* SrCaAg3In in Cm: DFT-LDA density of states N(E) averaged over approximately E_F ± 0.4 eV 0.545 states/eV per atom
* Mg3La3Cu2AuZn3 in Imm2: HSE density of states N(E) averaged over approximately E_F ± 0.4 eV 0.466 states/eV per atom, mixing enthalpy with respect to F-43m MgLaCuZn and F-43m MgLaAuZn 2.427 meV atom⁻¹
* Co2Al3RuCu2 in I4mm: optB86b-vdW density of states N(E) averaged over approximately E_F ± 0.4 eV 0.822 states/eV per atom, spin polarization near the Fermi level -16.76 %, largest single-site spin moment (m_max) 0.656 μB
* Mo4Cr in P-1: optB88-vdW density of states N(E) averaged over approximately E_F ± 0.4 eV 0.769 states/eV per atom
* Ta2Si in I4/mcm: TM density of states N(E) averaged over approximately E_F ± 0.4 eV 0.582 states/eV per atom
* Mn2InB2 in Cmmm: mTASK density of states N(E) averaged over approximately E_F ± 0.4 eV 0.454 states/eV per atom
* ZrMoS4 in Pmmn: DFT-LDA density of states N(E) averaged over approximately E_F ± 0.4 eV 0.596 states/eV per atom
* In5B2PSb6 in R3m: r²SCAN+D3(BJ)-ATM density of states N(E) averaged over approximately E_F ± 0.4 eV 0.075 states/eV per atom
* HfTaGe in P4/nmm: HSE density of states N(E) averaged over approximately E_F ± 0.4 eV 0.301 states/eV per atom
* PtCo3Ge2 in P4mm: rev-vdW-DF2 density of states N(E) averaged over approximately E_F ± 0.4 eV 1.045 states/eV per atom, spin polarization near the Fermi level -57.19 %, largest single-site spin moment (m_max) 1.244 μB
* Ta2WN3 in R32: TPSS density of states N(E) averaged over approximately E_F ± 0.4 eV 0.355 states/eV per atom, mixing enthalpy with respect to P-6m2 WN and P-6m2 TaN -11.27 meV atom⁻¹
* W2ZnO4 in Fd-3m: HISS density of states N(E) averaged over approximately E_F ± 0.4 eV 0.274 states/eV per atom
* B7N6P in R3m: mBEEF density of states N(E) averaged over approximately E_F ± 0.4 eV 0.054 states/eV per atom
* WAlS4 in P2_1/c: GGA-PBEsol density of states N(E) averaged over approximately E_F ± 0.4 eV 0.434 states/eV per atom, Voigt–Reuss–Hill shear modulus 55.33 GPa, VRH-averaged elastic modulus E 134.8 GPa, highest zone-center phonon frequency of the computed cell 449.4 cm⁻¹, Voigt-Reuss-Hill Poisson ratio ν_VRH 0.218, longitudinal acoustic velocity (polycrystalline average) 5.381 km s⁻¹
* V2MnIr3 in P4/mmm: vdW-DF (remark: doubtful) density of states N(E) averaged over approximately E_F ± 0.4 eV 1.164 states/eV per atom, spin polarization near the Fermi level -29.87 %, largest single-site spin moment (m_max) 3.459 μB
* ZnTa3B8 in P6/mmm, constrained to the MgTa3B8 lattice: rev-vdW-DF2 density of states N(E) averaged over approximately E_F ± 0.4 eV 0.232 states/eV per atom
* L12 Ni3Ge in Pm-3m: r²SCAN+rVV10 density of states N(E) averaged over approximately E_F ± 0.4 eV 0.631 states/eV per atom
* Lu2Pt2Ga in C2/m: GGA-PBEsol density of states N(E) averaged over approximately E_F ± 0.4 eV 0.598 states/eV per atom, highest zone-center phonon frequency of the computed cell 228.3 cm⁻¹
* Zr6Ta3Ir2Rh in Cmmm, (100)-plane biaxial strain: +2.25%: SG4 density of states N(E) averaged over approximately E_F ± 0.4 eV 0.896 states/eV per atom, E_strained − E_unstrained 13.18 meV atom⁻¹, mean in-plane stress (negative in compression) 4.968 GPa
* Y2Ag4GaSi3 in Amm2: GGA-PBEsol density of states N(E) averaged over approximately E_F ± 0.4 eV 0.269 states/eV per atom, highest zone-center phonon frequency of the computed cell 472.9 cm⁻¹, mixing enthalpy with respect to I4/mmm YAg2Si2 and I4/mmm YAg2Ga2 -9.533 meV atom⁻¹
* Ca2RuIrGaSi in Pmm2: DFT-LDA density of states N(E) averaged over approximately E_F ± 0.4 eV 0.391 states/eV per atom
* V2Al3 in P-1: WC density of states N(E) averaged over approximately E_F ± 0.4 eV 0.488 states/eV per atom
* Hf2SnPtSe8 in P2/m, uniaxial strain ∥ [100]: +2.4%: DFT-LDA density of states N(E) averaged over approximately E_F ± 0.4 eV 0.268 states/eV per atom
* Ta2VFe2Co in C2/m: r²SCAN (remark: doubtful) density of states N(E) averaged over approximately E_F ± 0.4 eV 0.997 states/eV per atom, spin polarization near the Fermi level -9.05 %, highest zone-center phonon frequency of the computed cell 380.8 cm⁻¹, largest single-site spin moment (m_max) 2.328 μB, mixing enthalpy with respect to R-3m Ta2VFe3 and R-3m Ta2VCo3 19.84 meV atom⁻¹
* La3Y3InGa2Ge3 in C2: r²SCAN density of states N(E) averaged over approximately E_F ± 0.4 eV 0.673 states/eV per atom, highest zone-center phonon frequency of the computed cell 184.9 cm⁻¹, mixing enthalpy with respect to Amm2 LaYGaGe and Amm2 LaYInGe 5.450 meV atom⁻¹
* Cd2SnPbPSb3 in P1: r²SCAN density of states N(E) averaged over approximately E_F ± 0.4 eV 0.101 states/eV per atom, highest zone-center phonon frequency of the computed cell 296.4 cm⁻¹, mixing enthalpy with respect to C2 Cd2Sn2PSb3 and C2 Cd2Pb2PSb3 -0.154 meV atom⁻¹
* Y6BiO12 in R-3, uniaxial strain ∥ [0001]: -1.6%: HISS density of states N(E) averaged over approximately E_F ± 0.4 eV 0.434 states/eV per atom, E_strained − E_unstrained 2.582 meV atom⁻¹, σ_uniaxial (tensile > 0) -3.819 GPa
* AgCuSb in F-43m: HSE density of states N(E) averaged over approximately E_F ± 0.4 eV 0.329 states/eV per atom
* CdBiAs in P3m1: GGA-PBEsol density of states N(E) averaged over approximately E_F ± 0.4 eV 0.421 states/eV per atom, highest zone-center phonon frequency of the computed cell 153.8 cm⁻¹
* Hf3Au6Zn2Ga in Immm: HSE density of states N(E) averaged over approximately E_F ± 0.4 eV 0.262 states/eV per atom
* In6S2Se2Te5 in C2/m, on the lattice of Sb6S2Se2Te5: DFT-LDA density of states N(E) averaged over approximately E_F ± 0.4 eV 0.322 states/eV per atom
* TaAg in C2/m: GGA-PBEsol density of states N(E) averaged over approximately E_F ± 0.4 eV 0.889 states/eV per atom, highest zone-center phonon frequency of the computed cell 184.7 cm⁻¹